Computed values

| formula | symmetry | system | lab value | method | remark | result |
|---|---|---|---|---|---|---|
| B₂Ir₂LuN | I4/mmm | - | - | LDA | - | calculated band gap 0.00 eV |
| LaNiBi intermetallic | F-43m | - | - | HISS+SOC | - | lowest optical phonon at the zone centre (negative if imaginary) 112.8 cm⁻¹ |
| AlAs₅BGa₃ | R3m | - | - | PBEsol | - | volume 20.9 Å³ per atom |
| K2Li2ThO4 | C2/m | -1.5% biaxial strain in the (001) plane | - | PBEsol | - | lowest optical phonon at the zone centre (negative if imaginary) 87.63 cm⁻¹; mean electronic relative permittivity 3.254; long-wavelength refractive index (mean over directions) 1.804 |
| Al7P4As3 | R3m | - | - | optB88-vdW | doubtful: it includes the strain energy of another functional's geometry | formation energy -0.67 eV per atom |
| AlBGa₂Sb₄ | P-42m | - | - | B3PW91 | - | calculated band gap 0.92 eV |
| Ca₂Rh₃Li intermetallic | R-3m | - | - | PBEsol+SOC | - | magnetic moment 0.10 μB per atom |
| AsBaHMg | P4/nmm | - | - | PBEsol | - | formation energy -0.84 eV per atom |
| K3Sc3Se2STe3 | Cm | +0.8% uniaxial strain along [100] | - | r2SCAN | - | energy relative to the unstrained cell 0.359 meV/atom; uniaxial stress, positive in tension 0.502 GPa |
| zinc selenide (ZnSe) | P3m1 | cell parameters taken from ZnS | unstrained ZnSe (F-43m): band gap 2.67 eV (300 K, direct) | DD-RSH-CAM | - | calculated band gap 3.81 eV |
| AsAu₂Ca₂P | P3m1 | - | - | optB88-vdW | - | lowest optical phonon at the zone centre (negative if imaginary) 44.42 cm⁻¹ |
| ordered Mg₀.₅Hg₀.₅Se | I-42d | under uniaxial strain of -1% in the [001] direction | - | PBEsol | - | volume 27.4 Å³ per atom |
| La₆OSTe₄ | C2/m | at a pressure of 4 GPa | - | PBEsol | - | volume 26.7 Å³ per atom |
| calcium silver gallium germanide (CaAg₂GaGe) | I4mm | cell parameters taken from SrAg₂GaGe | - | HSE06 | - | calculated band gap 0.00 eV |
| S₂Te₂VW | P3m1 | - | - | vdW-DF-cx+SOC | - | density of states within about 0.2 eV of the Fermi level 0.341 states/eV per atom; largest spin moment on one atom 0.674 μB; largest orbital moment on one atom, in size 0.013 μB |
| PtS₂Se₂Ti | P3m1 | under uniaxial strain of -3% in the [1-100] direction | - | LDA (VWN) | - | density of states within about 0.2 eV of the Fermi level 0.195 states/eV per atom |
| Cs₄Pt₂S₂SeTe | Cm | - | - | r2SCAN | without LO-TO splitting | highest zone-center phonon 304 cm⁻¹ |
| ordered Al₁.₂₅Ga₀.₇₅O₃ | P1 | - | - | PBEsol | doubtful: the cell isn't fully relaxed | static dielectric constant 14.2 |
| ZnSiAs2 | R3m | at 6 GPa | - | PBEsol | - | density of states within about 0.2 eV of the Fermi level 0.148 states/eV per atom |
| copper zinc tin sulfide (Cu₂ZnSnS₄) | I-4 | under biaxial strain of +1.2% in the (001) plane | - | HSE06 | - | calculated smallest direct gap 1.250 eV |
| AlMn₃Si₂ | Cmmm | cell parameters taken from Mn₃Ga₂Al | - | r2SCAN | - | magnetic moment 1.36 μB per atom |
| TiTaNb2 | Pmmm | on the lattice of TiTaW2 | - | MS-PBEl | - | density of states within about 0.2 eV of the Fermi level 1.444 states/eV per atom; mean Fermi velocity 4.456 10⁵ m/s |
| InGa2NAs2 | Imm2 | - | - | r2SCAN | - | density 5.786 g/cm³; mean distance to the nearest neighbour 2.282 Å; lattice constant a 3.807 Å; lattice constant b 3.894 Å; lattice constant c 16.19 Å; mean distance from the N site to its 4 nearest neighbours 2.179 Å |
| GaBr2I | P-1 | - | - | r2SCAN+D3(BJ) | - | calculated smallest direct gap 3.193 eV |